Calculated properties

According to r2SCAN, LaIr2Al10 (Cmcm) has a minimum iridium–aluminum bond distance d$_{min}$ of 2.59 Å, a closest Al–Al contact distance of 2.64 Å and a minimum lanthanum–aluminum bond distance d$_{min}$ of 3.19 Å.

According to r2SCAN, Au$_3$LaBa (Cmcm, #63) has a real part of the dielectric function at 633 nm of -2.2 and an ε″(633 nm) of 11.

At the r²SCAN+rVV10 level, C$_3$H$_6$K$_2$N$_{10}$O$_4$ (P$\bar{1}$, #2) shows a theoretical band gap E$_g$ of 3.10 eV.

According to r2SCAN, Al$_5$Co$_4$Ta (P4/mmm, #123) has a modulus of rigidity of 117 GPa, a modulus of elasticity in tension of 288 GPa, a Poisson coefficient of 0.23, a density of 7.40 g/cc, a hydrostatic bulk modulus of 177 GPa and an A$_U$ of 0.39.